## Si–O bond scission in Si(CH<sub>3</sub>)<sub>3</sub>–OSiH<sub>3</sub> (low-k SiCOH cluster model) by HF together with H<sub>3</sub>O⁺ in water, 3 more waters included explicitly, 1 mol dm⁻³ etchant with its components already associated, proceeds directly with no adduct
ωB97M-V/C-PCM//B3LYP-D4 results
remark: this method missed its lab check; the change with temperature is unreliable
log10 of the Eyring rate per bond in s⁻¹ (80 °C, 1 mol/L of preassociated etchant): -0.5

## gaseous TeS, name: tellurium monosulfide
ωB97M-V//ωB97X-D3(BJ) results
Te 5p share of the extra electron's orbital in the relaxed anion: 59 %
S 3p share of the extra electron's orbital in the relaxed anion: 40 %
root-mean-square radius of the extra electron's orbital in the relaxed anion: 2.0 Å

## non-crystalline In-Zn oxide of metal composition In:Zn = 5:1, In atom (bonded to 5 O; 3.57 Å from the defect) at interstitial H (charge +1; as a hydroxyl; nearest metals In at 2.4 Å, In at 2.5 Å, In at 2.6 Å, In at 2.8 Å and In at 3.3 Å)
LAK on r2SCAN geometries results
remark: such values missed their lab check, which had only other elements; a learned potential made the glass
quadrupole coupling C_Q of ¹¹⁵In: 255 MHz

## amorphous indium gallium zinc oxide with an atomic ratio of In:Ga:Zn = 5:1:3, H on metal at an O vacancy holding two H (charge +2)
HSE06 on r2SCAN geometries results
remark: such values missed their lab check, which had only other elements; a learned potential made the glass; some sites include a lasting rearrangement of the glass
size of the quadrupole coupling C_Q of ²H (mean over 4 sites): 0.052 MHz
size of the quadrupole coupling C_Q of ²H (lowest of 4 sites): 0.045 MHz
size of the quadrupole coupling C_Q of ²H (highest of 4 sites): 0.066 MHz
scatter (1σ) of the size of the quadrupole coupling C_Q of ²H (over 4 sites): 0.010 MHz